## tetragonal Mg4GeS5 (I4, tetragonal)
HSE06 hybrid DFT results
calculated E_gap: 2.1 eV

## W3VC4 (Pmm2)
DFT-LDA results
average DOS within approximately ±0.2 eV of the Fermi level: 0.444 states/eV per atom

## BaLiMg2 (P4/mmm)
DFT (PBEsol) results
average DOS within approximately ±0.2 eV of the Fermi level: 0.996 states/eV per atom
⟨vF⟩: 3.860 10⁵ m/s
C11: 39.61 GPa
C12: -0.36 GPa
C13: 10.51 GPa
C33: 18.68 GPa

## trigonal Li6NCl3 (P-3m1, trigonal)
HSE06+BSE results
exciton binding energy (lowest direct state): 0.617 eV
E_opt (first bright exciton): 2.861 eV
n at 589 nm including e–h interaction: 2.043

## rhombohedral La2Ca3 (R-3m, rhombohedral), at p = 4 GPa
HSE06 hybrid DFT results
cell volume per atom: 36 Å3/atom

## cubic Li6SbO5I (F-43m, cubic)
DFT (PBEsol) results
effective mass of electrons: 0.47 m₀

## monoclinic InNaRb2ICl3 (Pm, monoclinic)
HSE06 hybrid DFT results
mean bond length at the I site for 6-fold coordination: 3.482 Å
mean bond length at the Cl site for 6-fold coordination: 3.297 Å

## monoclinic Ga4Co6VMn (C2/m, monoclinic)
MACE-MPA-0 (machine-learned potential) results
polycrystalline shear modulus in the Voigt-Reuss-Hill approximation: 75.84 GPa
E_Hill: 199.3 GPa
maximum zone-centre vibrational frequency of the computational cell: 271.5 cm⁻¹
enthalpy of mixing ΔH_mix from the Cmmm end members MnCo3Ga2 and VCo3Ga2: -1.210 meV atom⁻¹
ν_VRH: 0.314
polycrystalline P-wave velocity: 5.722 km s⁻¹

## monoclinic CaGeP2O8 (C2/m, monoclinic)
HSE06 hybrid DFT results
ΔEf: -2.4 eV/atom

## monoclinic Hg3SnMg2Se3Te3 (Cm, monoclinic)
r2SCAN meta-GGA results
cell volume per atom: 32 Å3/atom

## Rh3NiGa2 (Cmmm)
DFT (PBEsol) results
calculated E_gap: 0.0 eV

## RbGeH2 (C2)
DFT (PBEsol) results
remark: without LO-TO splitting
top zone-centre optical mode: 1729 cm⁻¹